DFT results

NaGeSbO5 (space group C2/c) was studied in hybrid DFT (HSE06), where its theoretical smallest valence-to-conduction band separation at the same k-point equals 4.14 eV, its theoretical SOC-corrected band gap equals 4.14 eV and its theoretical smallest direct gap including spin–orbit coupling (SOC) equals 4.14 eV.

Within hybrid DFT (HSE06), Zr7O11N2 (space group P1) is found to have a theoretical smallest valence-to-conduction band separation at the same k-point of 4.59 eV and a theoretical SOC-corrected band gap of 4.54 eV.